Computed values

## GaTe, neutral Ga vacancy (site 3 of 3) in a sheet, 36-atom cell
PBE results
vertical distance between the top and bottom atoms: 5.456 Å
mean outward relaxation of the nearest neighbours around the defect: 0.250 Å
max. displacement of host atoms: 0.560 Å

## ordered W0.5Mo0.5S0.5Se1.5 (Pmn21, no. 31), neutral selenium monovacancy (VSe) (site 3 of 3), 24-site supercell
HSE06@PBE results
calculated largest eigenvalue gap in the neighborhood of the Fermi level: 0.767 eV
calculated ε(lowest unoccupied) − ε(highest occupied): 0.767 eV

## ORbTl (P4/nmm, no. 129), (100)-oriented surface, 12.7 Å slab
PBEsol results
surface energy: 0.1 J/m²

## wurtzite MgO (P63mc), (10-10) surface, 5.7 Å film
HSE06@PBE results
VBM depth below vacuum: 6.9 eV
experimental value: MgO (Fm-3m): ionisation energy 9.1 eV (UPS)

## CdZnGeS4 (Imma)
PET-MAD-S 1.6+D3(BJ) (machine-learned potential) results
atomic volume: 20 Å3/atom

## NiSi3Y (Cmmm, no. 65), (100)-oriented surface, 5.8 Å slab
PBEsol results
average distance from each atom to its closest neighbor: 2.399 Å
slab thickness between the outermost nuclei: 4.084 Å
shortest interatomic distance: 2.211 Å

## fluorite-type nickel disilicide, neutral silicon monovacancy (VSi), 24-atom cell, Ni-rich growth conditions
SevenNet-l3i5 (machine-learned potential) results
formation enthalpy: -0.1 eV

## InNa5Se4 (P21/m, no. 11)
MACE-MPA-0 (machine-learned potential) results
ΔEf: -1.0 eV/atom

## Cu2ScZr (P4/mmm, no. 123), neutral zirconium monovacancy (VZr), 32-site supercell
r²SCAN results
density of states N(E) averaged over approximately EF ± 0.4 eV: 0.875 states/eV per atom

## baddeleyite-type hafnium(IV) oxide, (010)-oriented surface, 10.4 Å slab
HSE06@PBE results
calculated band-gap energy: 3.3 eV
experimental value: bulk HfO2 (monoclinic, P21/c): band gap 5.7 eV

## marcasite iron ditelluride, (001)-oriented surface, 7.8 Å slab
PBE results
remark: doubtful
surface energy: 0.9 J/m²

## SrYTiB2O7 (R3)
PBE results
max. atomic spin moment ms: 0.971 Bohr magnetons

## In2AlAs2Sb (Imm2), (010) surface, 8.7 Å film
PBEsol results
VBM depth below vacuum: 4.7 eV

## NiRuSi (Pm, no. 6), neutral nickel monovacancy (VNi) (site 3 of 4), 24-site supercell
PBEsol results
density of states N(E) averaged over approximately EF ± 0.4 eV: 0.705 states/eV per atom

## BCo2Ni2Y (C222, no. 21)
PBEsol results
mixing energy relative to YNi4B and YCo4B in the P6/mmm structure: 8.592 meV atom⁻¹

## AsBrZn2 (R3m, no. 160), (11-20)-oriented surface, 10.1 Å slab
HSE06 results
calculated band-gap energy: 1.7 eV

## Ni2AuIn2 (P3m1), (11-20) surface, 6.4 Å film
MACE-MPA-0 (machine-learned potential) results
surface energy: 0.9 J/m²

## LiCl (P63mc), Br substituting for Cl, 1 in 24
PBE results
a-axis lattice constant: 3.944 Å
unit-cell edge length c: 6.305 Å
mean dopant-site bond length (CN = 4): 2.525 Å
change in average atomic volume: 0.876 %

## NaH (Fm-3m), (110) surface, 11.9 Å film
PBEsol results
remark: doubtful: it includes the strain energy of another functional's geometry
surface energy: 0.5 J/m²

## FeLiN (P63mc, no. 186)
BLYP results
remark: doubtful: it includes the strain energy of another functional's geometry
ΔEf: -0.4 eV/atom

## ordered Ti0.5Zr0.5O2 (I-4m2, no. 119)
PBE results
a-axis lattice constant: 3.917 Å
unit-cell edge length c: 10.25 Å
crystallographic density Dx: 4.289 g cm⁻³
average distance from each atom to its closest neighbor: 1.997 Å
avg. distance from Zr to its 6 NNs: 2.090 Å
experimental value: Ti0.5Zr0.5O2 (orthorhombic, Pbcn): density 5.15 g/cm³ (theoretical density from unit cell)

## ilmenite-type zinc tin trioxide, (0001)-oriented surface, 14.0 Å slab
SevenNet-l3i5 (machine-learned potential) results
surface energy: 0.3 J/m²

## NiSi, (001) film, about 9 Å thick
PBEsol results
work function Φ: 4.8 eV

## C3Nb2Ta (P-3m1, no. 164), (10-10)-oriented surface, 5.4 Å slab
PET-OMAD-S (machine-learned potential) results
surface energy: 3.5 J/m²